Compound & Method & Remark & Common logarithm of the pseudo-unimolecular rate constant in s⁻¹ at 200 °C with the co-reactant at 100 Pa \\
\hline
the gas-phase reaction In(OtBu)3 + NH3 → In(NH2)(OtBu)2 + tBuOH & transition-state theory on PBE0-D3(BJ) & not checked against measurements; the saddle lies below the separated products; the reactants first form a complex; the barrier from the reactants' complex may be much higher; at the collision or kT/h limit & 7.0 \\